Calculated properties

MACE-MPA-0 (machine-learned potential) predicts that Ba2ZrPbO6 (space group Fm-3m) (+1% biaxial strain in the (111) plane) has a strain energy of 2.213 meV per atom and a ⟨σ_∥⟩ (tension positive) of 2.210 GPa.

DFT-PBE gives AlAuAsI (space group R3m, rhombohedral) (+1.6% (0001) biaxial strain, out-of-plane dimension fixed) a strain energy of 4.350 meV per atom and a ⟨σ_∥⟩ (tension positive) of 1.490 GPa.

DFT-PBEsol gives ZnCl2 (space group Pna21) (-0.8% uniaxial strain along [010]) a strain energy of 0.083 meV per atom and a uniaxial stress (+ tensile, − compressive) of -0.050 GPa.

SevenNet-l3i5 (machine-learned potential) gives HfTiCN (space group P4/mmm, tetragonal) ((100) in-plane biaxial strain of -1.6%) a strain energy of 10.59 meV per atom and a ⟨σ_∥⟩ (tension positive) of -9.695 GPa.